Relaxed structures from a DFT study of Sb on As's site at the As core of the perfect 60° dislocation in GaAs (F-43m)

They can include metastable forms and reference structures, such as a clean host or a free molecule. Learned potentials proposed many of the starting structures, and made any amorphous part.

The defect in the dipole's cell (As287Ga288Sb, charge +2), relaxed in r2SCAN:
576
Lattice="18.9511 -19.7375 -0.8986 22.6495 19.7375 0.508 0 0 16.0337" pbc="T T T"
As 24.829 -0.434 -0.228
As 23.019 -3.708 0.009
Ga 18.347 -2.876 -0.007
Ga 25.328 -2.872 0.013
Ga 23.186 -6.173 0.139
As 16.104 -3.75 0.084
As 20.639 -16.86 0.211
Ga 23.018 -16.024 0.205
As 23.188 -13.558 0.236
Ga 25.553 -12.765 0.25
As 25.608 -10.274 0.229
Ga 20.931 -9.453 0.222
As 20.877 -6.99 0.161
As 27.959 -6.922 0.205
Ga 16.274 -6.195 0.222
As 30.338 -3.438 0.188
Ga 16.12 -16.038 0.268
As 16.277 -13.583 0.329
Ga 18.58 -12.741 0.266
As 18.626 -10.284 0.268
Ga 27.954 -9.441 0.269
Ga 30.301 -5.995 0.271
Ga 14.074 -9.483 0.385
As 14.016 -7.061 0.386
Ga 11.658 -3.094 0.437
Sb 11.14 -0.55 0.441
As 11.788 -10.289 0.514
Ga 32.875 -2.742 0.494
Ga 9.468 -6.38 0.621
As 7.155 -7.056 0.726
As 9.454 -3.998 0.742
As 40.417 -0.437 0.665
As 33.499 -0.321 0.741
Ga 35.907 0.442 0.695
As 36.459 2.866 0.84
Ga 5.151 -2.863 0.878
Ga 1.184 0.442 1.047
Ga 32.142 3.969 1.01
Ga 34.447 7.042 0.963
As 5.652 -0.442 1.083
Ga 8.05 0.342 1.072
As 8.811 2.741 1.135
As 29.905 3.11 1.15
As 32.133 6.357 1.065
As 11.316 6.004 1.249
Ga 27.565 7.073 1.244
Ga 29.814 10.275 1.166
Ga 11.362 3.452 1.265
Ga 13.653 6.928 1.327
As 13.658 9.447 1.275
As 27.521 9.493 1.26
Ga 16.002 10.272 1.349
Ga 25.325 13.586 1.341
Ga 25.454 3.741 1.418
As 18.411 6.157 1.41
As 25.316 6.186 1.357
Ga 20.717 6.984 1.407
As 20.67 9.445 1.377
Ga 22.974 10.28 1.353
As 23.023 12.737 1.381
As 16.063 12.76 1.355
Ga 18.422 13.556 1.397
As 25.489 16.038 1.423
As 16.266 2.845 1.466
As 23.217 2.859 1.51
Ga 18.57 3.693 1.497
As 18.618 16.021 1.459
Ga 20.989 16.863 1.466
As 14.485 -0.521 1.561
Ga 16.717 0.402 1.678
Ga 23.631 0.42 1.735
As 21.371 -0.439 1.752
As 28.276 -0.361 1.774
As 19.523 -3.714 2.021
Ga 21.803 -2.881 1.984
As 26.607 -3.659 2.062
Ga 14.941 -2.922 2.068
Ga 28.952 -2.774 2.121
Ga 30.27 0.901 2.068
Ga 19.531 -16.023 2.222
Ga 22.04 -12.734 2.24
As 22.095 -10.268 2.229
Ga 24.426 -9.454 2.223
As 17.424 -7.011 2.228
As 24.391 -6.977 2.16
Ga 19.705 -6.171 2.157
Ga 26.719 -6.139 2.185
As 17.196 -16.885 2.261
As 19.71 -13.564 2.264
Ga 15.184 -12.731 2.346
As 29.119 -10.319 2.293
Ga 17.487 -9.46 2.276
As 31.476 -6.889 2.307
As 15.203 -10.296 2.376
Ga 12.884 -6.287 2.418
As 12.767 -3.879 2.418
Ga 10.642 -9.523 2.541
Ga 33.853 -6.124 2.454
As 34.013 -3.639 2.506
As 10.616 -7.124 2.598
Ga 36.447 -2.864 2.569
As 36.964 -0.433 2.689
Ga 39.343 0.419 2.678
Ga 6.07 -6.211 2.754
Ga 8.449 -3.105 2.792
Ga 32.57 0.727 2.789
As 6.148 -3.779 2.856
Ga 35.462 3.789 2.862
As 35.542 6.211 2.947
As 33.172 3.083 2.984
As 9.008 -0.729 3.095
As 2.247 -0.413 3.053
Ga 4.615 0.444 3.087
As 5.196 2.865 3.108
Ga 7.646 3.625 3.134
Ga 31 7.115 3.092
As 30.966 9.516 3.149
Ga 28.768 3.905 3.171
As 7.758 6.114 3.16
As 28.72 6.311 3.232
Ga 10.139 6.891 3.232
As 12.671 2.713 3.311
As 24.113 9.455 3.35
Ga 12.487 10.319 3.258
Ga 26.394 10.304 3.28
As 26.422 12.741 3.329
Ga 13.154 0.253 3.433
As 26.604 2.912 3.429
Ga 14.994 3.643 3.425
As 14.88 6.126 3.355
As 21.886 6.16 3.416
Ga 17.209 6.968 3.4
Ga 24.166 7.006 3.365
As 17.18 9.444 3.362
Ga 19.508 10.263 3.381
As 19.569 12.729 3.399
Ga 21.897 13.563 3.395
Ga 24.422 16.889 3.443
As 19.774 2.859 3.526
Ga 22.05 3.704 3.499
As 22.09 16.022 3.463
As 17.916 -0.441 3.727
Ga 20.177 0.414 3.719
Ga 27.05 0.495 3.727
As 24.828 -0.434 3.782
As 23.018 -3.708 4.018
Ga 18.344 -2.878 4.003
Ga 25.327 -2.872 4.022
Ga 23.186 -6.173 4.148
As 16.102 -3.749 4.093
As 20.639 -16.86 4.221
Ga 23.018 -16.023 4.216
As 23.188 -13.557 4.245
As 25.608 -10.274 4.238
Ga 20.931 -9.453 4.23
As 20.877 -6.99 4.17
As 27.959 -6.922 4.213
Ga 16.273 -6.193 4.231
As 30.338 -3.438 4.197
Ga 16.12 -16.037 4.276
As 16.277 -13.583 4.338
Ga 25.553 -12.765 4.259
Ga 18.58 -12.741 4.274
As 18.626 -10.284 4.276
Ga 27.955 -9.441 4.278
Ga 30.301 -5.995 4.28
Ga 14.076 -9.49 4.399
As 14.02 -7.069 4.407
Ga 11.639 -3.024 4.421
As 11.125 -0.649 4.368
As 11.788 -10.29 4.524
Ga 32.874 -2.742 4.503
Ga 9.476 -6.374 4.63
As 7.161 -7.05 4.734
As 40.414 -0.437 4.676
As 33.499 -0.321 4.749
Ga 35.906 0.443 4.703
As 9.464 -3.991 4.755
As 36.458 2.866 4.849
Ga 5.164 -2.855 4.887
Ga 32.142 3.968 5.018
Ga 34.447 7.042 4.972
As 5.693 -0.437 5.084
Ga 8.111 0.342 5.084
Ga 1.18 0.443 5.062
As 8.816 2.747 5.145
As 32.133 6.356 5.074
As 29.905 3.11 5.158
Ga 29.816 10.28 5.174
Ga 11.354 3.456 5.275
As 11.314 6.004 5.258
Ga 13.651 6.924 5.335
Ga 27.566 7.075 5.253
As 13.657 9.444 5.283
As 27.523 9.495 5.269
Ga 25.329 13.589 5.349
Ga 25.455 3.742 5.427
As 18.407 6.153 5.418
As 25.317 6.187 5.366
Ga 20.713 6.982 5.414
As 20.669 9.443 5.386
Ga 16.001 10.27 5.358
Ga 22.973 10.28 5.361
As 23.026 12.738 5.39
As 16.062 12.758 5.363
Ga 18.421 13.555 5.406
As 25.499 16.042 5.431
As 16.256 2.837 5.471
As 23.218 2.859 5.519
Ga 18.56 3.688 5.503
As 18.617 16.02 5.469
Ga 20.988 16.863 5.476
As 14.445 -0.541 5.554
Ga 16.677 0.391 5.673
Ga 23.631 0.42 5.745
As 21.372 -0.439 5.763
As 28.277 -0.361 5.782
As 19.521 -3.714 6.03
Ga 21.802 -2.881 5.993
As 26.607 -3.659 6.07
Ga 14.931 -2.926 6.078
Ga 28.952 -2.774 6.129
Ga 30.271 0.901 6.076
Ga 19.531 -16.021 6.231
Ga 22.039 -12.732 6.249
As 22.095 -10.267 6.237
Ga 24.426 -9.453 6.231
As 17.424 -7.011 6.237
As 24.391 -6.977 6.168
Ga 19.704 -6.171 6.166
Ga 26.719 -6.139 6.193
As 17.196 -16.885 6.269
As 19.709 -13.563 6.273
As 29.118 -10.319 6.301
Ga 17.487 -9.459 6.285
As 31.476 -6.889 6.315
Ga 15.184 -12.733 6.357
As 15.204 -10.299 6.389
Ga 12.872 -6.266 6.419
As 12.746 -3.852 6.405
Ga 33.852 -6.125 6.462
As 34.012 -3.64 6.514
Ga 10.642 -9.522 6.55
As 10.614 -7.123 6.609
Ga 36.445 -2.865 6.578
As 36.96 -0.433 6.697
Ga 39.338 0.419 6.687
Ga 6.074 -6.206 6.762
Ga 8.459 -3.092 6.801
Ga 32.571 0.727 6.798
As 6.158 -3.774 6.866
Ga 35.462 3.789 6.871
As 33.172 3.083 6.993
As 35.541 6.211 6.956
As 9.047 -0.725 7.102
As 2.26 -0.413 7.057
Ga 4.637 0.44 7.087
As 5.199 2.865 7.116
Ga 7.647 3.624 7.144
Ga 31 7.116 7.1
Ga 28.768 3.905 7.179
As 7.758 6.114 7.17
As 28.721 6.312 7.24
Ga 10.137 6.891 7.242
As 30.967 9.517 7.157
As 12.669 2.709 7.316
Ga 12.487 10.318 7.266
Ga 26.395 10.306 7.288
As 26.426 12.742 7.337
Ga 13.149 0.243 7.438
As 26.605 2.912 7.437
Ga 14.99 3.641 7.431
As 14.879 6.124 7.363
As 21.885 6.159 7.424
Ga 17.207 6.967 7.407
Ga 24.165 7.006 7.373
As 17.18 9.443 7.371
As 24.114 9.456 7.358
Ga 19.508 10.263 7.389
As 19.571 12.729 7.407
Ga 21.899 13.564 7.403
Ga 24.428 16.891 7.449
As 19.77 2.858 7.532
Ga 22.047 3.703 7.506
As 22.095 16.023 7.47
As 17.897 -0.442 7.725
Ga 20.163 0.412 7.722
Ga 27.053 0.495 7.735
As 24.831 -0.434 7.789
As 23.019 -3.708 8.026
Ga 18.338 -2.876 8.01
Ga 25.328 -2.872 8.03
As 16.097 -3.75 8.101
As 20.639 -16.86 8.227
Ga 23.019 -16.021 8.222
As 25.608 -10.273 8.246
Ga 20.931 -9.453 8.239
As 20.878 -6.991 8.178
As 27.959 -6.922 8.222
Ga 16.27 -6.192 8.239
Ga 23.186 -6.173 8.156
As 30.337 -3.438 8.205
Ga 16.12 -16.039 8.285
As 16.278 -13.585 8.347
As 23.188 -13.556 8.253
Ga 25.552 -12.763 8.267
Ga 18.58 -12.741 8.283
As 18.626 -10.284 8.285
Ga 27.954 -9.44 8.286
Ga 30.301 -5.995 8.288
Ga 14.072 -9.48 8.404
As 14.013 -7.057 8.407
Ga 11.645 -3.016 8.429
As 11.139 -0.642 8.397
As 11.787 -10.289 8.532
Ga 32.874 -2.742 8.511
Ga 9.475 -6.367 8.639
As 7.162 -7.048 8.743
As 40.414 -0.437 8.681
Ga 35.905 0.442 8.712
As 9.47 -3.984 8.765
As 33.498 -0.321 8.758
Ga 5.167 -2.853 8.894
As 36.458 2.865 8.857
Ga 32.142 3.969 9.027
Ga 34.447 7.043 8.981
As 5.702 -0.437 9.09
Ga 8.128 0.336 9.086
Ga 1.179 0.443 9.061
As 32.133 6.357 9.082
As 8.818 2.746 9.154
As 29.906 3.11 9.167
Ga 29.817 10.282 9.183
Ga 11.353 3.456 9.277
As 11.315 6.004 9.266
Ga 13.651 6.924 9.342
Ga 27.567 7.076 9.261
As 13.657 9.444 9.291
As 27.524 9.496 9.277
Ga 25.455 3.742 9.434
As 18.407 6.152 9.426
As 25.317 6.187 9.373
Ga 20.714 6.982 9.422
As 20.67 9.443 9.394
Ga 16.001 10.27 9.365
Ga 22.974 10.28 9.369
As 23.027 12.738 9.398
As 16.062 12.758 9.371
Ga 18.421 13.555 9.413
Ga 25.331 13.589 9.357
As 25.502 16.042 9.439
As 16.256 2.838 9.478
As 23.218 2.859 9.525
Ga 18.561 3.688 9.51
As 18.617 16.02 9.476
Ga 20.989 16.862 9.482
As 14.444 -0.536 9.565
Ga 16.679 0.392 9.683
Ga 23.632 0.42 9.749
As 21.372 -0.44 9.762
As 28.277 -0.361 9.791
As 19.52 -3.715 10.035
Ga 21.801 -2.881 9.999
As 26.607 -3.659 10.079
Ga 14.931 -2.92 10.087
Ga 28.952 -2.774 10.138
Ga 30.271 0.902 10.086
Ga 19.531 -16.023 10.238
As 22.095 -10.267 10.246
Ga 24.426 -9.453 10.24
As 17.424 -7.011 10.243
As 24.392 -6.977 10.176
Ga 19.704 -6.171 10.172
Ga 26.719 -6.139 10.201
As 17.197 -16.886 10.278
As 19.71 -13.564 10.281
Ga 22.039 -12.733 10.258
As 29.119 -10.318 10.309
Ga 17.487 -9.459 10.293
As 31.476 -6.888 10.323
Ga 15.184 -12.731 10.363
As 15.203 -10.297 10.392
Ga 12.872 -6.262 10.428
As 12.745 -3.848 10.418
Ga 33.852 -6.124 10.47
As 34.012 -3.639 10.522
Ga 10.642 -9.52 10.558
As 10.614 -7.121 10.617
Ga 36.446 -2.865 10.585
As 36.963 -0.433 10.705
Ga 39.342 0.418 10.694
Ga 6.075 -6.205 10.771
Ga 8.461 -3.086 10.81
Ga 32.57 0.728 10.807
As 6.16 -3.774 10.874
Ga 35.462 3.789 10.879
As 33.172 3.083 11.001
As 35.542 6.211 10.964
As 9.047 -0.72 11.118
As 2.25 -0.414 11.058
Ga 4.62 0.443 11.079
As 5.198 2.865 11.122
Ga 31 7.117 11.109
Ga 7.648 3.627 11.151
Ga 28.767 3.906 11.187
As 7.758 6.116 11.177
As 28.72 6.312 11.248
Ga 10.138 6.893 11.248
As 30.966 9.518 11.165
As 12.671 2.713 11.32
Ga 12.487 10.319 11.274
Ga 26.396 10.306 11.296
As 26.426 12.743 11.346
Ga 13.146 0.251 11.448
As 26.604 2.912 11.445
Ga 14.995 3.642 11.438
As 14.881 6.125 11.371
As 21.886 6.159 11.431
Ga 17.209 6.967 11.416
Ga 24.166 7.006 11.381
As 17.18 9.444 11.378
As 24.114 9.456 11.366
Ga 19.509 10.263 11.397
As 19.57 12.729 11.415
Ga 21.898 13.563 11.41
As 19.775 2.858 11.538
Ga 22.051 3.703 11.513
As 22.092 16.022 11.477
Ga 24.424 16.889 11.454
As 17.918 -0.441 11.724
Ga 20.181 0.413 11.727
Ga 27.051 0.495 11.743
As 24.828 -0.434 11.796
As 23.018 -3.708 12.034
Ga 18.343 -2.877 12.017
Ga 25.327 -2.872 12.038
As 16.099 -3.749 12.108
As 20.64 -16.861 12.236
Ga 23.019 -16.024 12.229
Ga 20.931 -9.453 12.247
As 20.877 -6.99 12.186
As 27.959 -6.922 12.23
Ga 16.273 -6.192 12.246
Ga 23.186 -6.173 12.164
As 30.338 -3.438 12.214
Ga 16.12 -16.038 12.293
As 23.189 -13.558 12.261
Ga 25.553 -12.764 12.275
Ga 18.58 -12.741 12.291
As 18.626 -10.284 12.293
As 25.608 -10.274 12.255
Ga 27.954 -9.441 12.294
Ga 30.301 -5.995 12.296
As 16.277 -13.583 12.354
Ga 14.074 -9.484 12.409
As 14.017 -7.062 12.41
Ga 11.641 -3.011 12.443
As 11.137 -0.636 12.425
As 11.788 -10.289 12.539
Ga 32.874 -2.742 12.519
Ga 9.476 -6.367 12.648
As 40.417 -0.437 12.69
Ga 35.907 0.442 12.72
As 7.161 -7.048 12.752
As 9.466 -3.984 12.776
As 33.499 -0.321 12.767
Ga 5.16 -2.857 12.899
As 36.459 2.866 12.865
Ga 32.141 3.969 13.035
Ga 34.447 7.042 12.988
As 5.669 -0.435 13.083
Ga 8.072 0.348 13.069
Ga 1.183 0.442 13.071
As 32.133 6.357 13.09
As 8.815 2.745 13.16
As 29.905 3.11 13.175
Ga 29.817 10.281 13.191
Ga 11.361 3.462 13.281
As 11.316 6.008 13.274
Ga 13.654 6.929 13.35
Ga 27.567 7.076 13.269
As 13.658 9.447 13.299
As 27.524 9.496 13.285
Ga 25.455 3.742 13.443
As 18.411 6.156 13.434
As 25.317 6.187 13.382
Ga 20.717 6.983 13.43
As 20.67 9.445 13.402
Ga 16.003 10.272 13.373
Ga 22.974 10.28 13.376
As 23.025 12.738 13.405
As 16.063 12.76 13.379
Ga 18.422 13.556 13.421
Ga 25.328 13.588 13.364
As 25.496 16.041 13.445
As 14.49 -0.535 13.543
As 16.266 2.841 13.485
As 23.217 2.859 13.534
Ga 18.57 3.691 13.517
As 18.617 16.021 13.484
Ga 20.989 16.862 13.49
Ga 16.719 0.397 13.682
As 21.372 -0.439 13.775
As 28.276 -0.361 13.799
Ga 23.632 0.42 13.759
As 19.522 -3.713 14.044
Ga 21.803 -2.881 14.008
As 26.607 -3.658 14.087
Ga 14.942 -2.921 14.099
Ga 28.952 -2.774 14.146
Ga 30.27 0.901 14.093
Ga 19.531 -16.023 14.246
Ga 24.425 -9.454 14.248
As 24.391 -6.977 14.185
Ga 19.705 -6.171 14.182
Ga 26.719 -6.139 14.21
As 17.197 -16.885 14.286
As 19.71 -13.564 14.289
Ga 22.04 -12.734 14.265
As 22.095 -10.268 14.254
As 29.119 -10.319 14.318
Ga 17.487 -9.46 14.301
As 17.424 -7.01 14.251
As 31.476 -6.889 14.332
Ga 15.184 -12.731 14.371
As 15.203 -10.296 14.401
Ga 12.877 -6.269 14.429
As 12.754 -3.856 14.419
Ga 33.853 -6.125 14.479
As 34.013 -3.639 14.531
Ga 10.643 -9.522 14.566
As 10.616 -7.123 14.625
Ga 36.446 -2.865 14.594
As 36.964 -0.433 14.714
Ga 39.343 0.419 14.702
Ga 6.065 -6.215 14.779
Ga 8.435 -3.102 14.815
Ga 32.57 0.727 14.814
As 6.137 -3.786 14.883
Ga 35.462 3.788 14.888
As 33.172 3.083 15.009
As 35.542 6.211 14.972
As 8.91 -0.721 15.095
As 2.254 -0.415 15.07
Ga 4.626 0.442 15.095
As 5.198 2.864 15.131
Ga 31 7.116 15.117
Ga 7.646 3.624 15.158
Ga 28.768 3.905 15.196
As 7.758 6.114 15.186
As 30.967 9.517 15.174
As 12.709 2.762 15.326
As 28.72 6.312 15.257
Ga 10.138 6.892 15.258
Ga 12.487 10.319 15.283
Ga 26.392 10.302 15.305
Ga 13.314 0.334 15.438
Ga 15.027 3.676 15.448
As 14.894 6.15 15.38
As 21.885 6.159 15.441
Ga 17.221 6.981 15.424
Ga 24.165 7.005 15.39
As 17.185 9.454 15.387
As 24.111 9.454 15.374
Ga 19.513 10.268 15.406
As 19.571 12.733 15.423
As 26.418 12.737 15.354
Ga 21.899 13.565 15.419
As 26.604 2.912 15.454
Ga 22.05 3.703 15.523
As 22.092 16.024 15.486
Ga 24.424 16.889 15.463
As 19.773 2.859 15.55
As 17.912 -0.44 15.744
Ga 20.177 0.413 15.74
Ga 27.051 0.495 15.752
